Calculated properties

We ran DD-PBE0 on HSE06 geometries on interstitial F next to interstitial F in wurtzite GaN (space group P63mc) (charge -1, spin 1/2, about Cs symmetry, nucleus: Ga with 4 N at 1.96 to 1.97 Å, 2.46 Å from the atom with the most spin) and found that its ⁶⁹Ga nuclear quadrupole coupling eQV_zz/h is 5.48 MHz and its atomic spin population (Voronoi partitioning) is 0.003 electrons.